Computed values

Crystal	Method	Remark	Surface reaction energy ΔE, each adsorbate in its own cell [eV]
dissociation of surface-bound cyclo[CH₂CH₂CH₂CH₂CH₂] into cyclo[CH₂CH₂CH₂CH₂CH]* and H* on NiAl(100) terminated by Al	rev-vdW-DF2	not checked against measurements	-0.62
elementary step COH* → CO* + H* at the Si/Ti-terminated (0001) surface of Ti₅Si₃	r2SCAN+rVV10//rev-vdW-DF2	not checked against measurements; run without spin, with rev-vdW-DF2's change with spin added; the program warned about an electronic state	-2.13